Simulation summary

When the etch step (*Ge)2(*GeH)Ge(SH) + H2O(g) + H2O(g) → (*Ge)(*GeH)Ge(OH)(SH) + *GeH + H2O(g) (H2O breaking the Ge-Ge back bond, with a second H2O as the proton's relay) on germanium (100)-(2×1) whose dimers each hold one SH and one hydrogen, with all SH on the same side of the row (at a site where one Ge atom starts bonded to S at 2.26, Ge at 2.45, Ge at 2.46, Ge at 2.50 Å, 1.28 nm² cell) is calculated with transition-state theory on rev-vdW-DF2//r2SCAN+rVV10 (remark: r2SCAN+rVV10 missed its lab check on barriers), the log10 of the rate constant of crossing the barrier in s⁻¹ (from the adsorbed state, 25 °C) is -18.4, the log10 of the rate constant of crossing the barrier in s⁻¹ (from the adsorbed state, 250 °C) is -5.6 and the log10 of the rate constant of crossing the barrier in s⁻¹ (from the adsorbed state, 600 °C) is 1.1.